{"formula": "In₄Al₃P₆Sb", "sg": "#8", "xc": "PBEsol+D3(BJ)", "hole mass (harmonic mean over directions) [m_e]": 0.212}
{"formula": "Fr₂NbOF₅", "sg": "#107", "case": "-4.5% uniaxial strain along [100]", "xc": "PBEsol", "volume [Å³/atom]": 22.3}
{"formula": "BaCu₃O₄", "sg": "#65", "case": "+4.5% uniaxial strain along [001], other dimensions held", "xc": "PBEsol", "remark": "without LO-TO splitting", "highest zone-center phonon frequency [cm-1]": 547}
{"formula": "ScCuIn", "sg": "#216", "xc": "SevenNet-l3i5 (machine-learned potential)", "shear modulus (Hill average) [GPa]": 15.92, "Young's modulus (Hill average) [GPa]": 44.07, "elastic constant C11 [GPa]": 102.8, "elastic constant C12 [GPa]": 44.15, "elastic constant C44 [GPa]": 10.31, "Poisson's ratio (Hill average)": 0.385}
{"formula": "Rb2NaAgTiS4", "sg": "C222", "xc": "PBEsol", "volume [Å³/atom]": 27.6}
{"formula": "Ba2IrCu", "sg": "R3m", "case": "+1.5% biaxial strain in the (0001) plane", "xc": "r²SCAN", "volume [Å³/atom]": 36.2}
{"formula": "KNO₃", "sg": "#160", "case": "+1% biaxial strain in the (10-10) plane", "xc": "r2SCAN+D3(BJ)", "energy relative to the unstrained cell [meV/atom]": -0.052, "mean in-plane stress, positive in tension [GPa]": 0.303}
{"formula": "RuPSe", "sg": "#14", "xc": "optPBE-vdW", "calculated smallest direct gap [eV]": 0.778}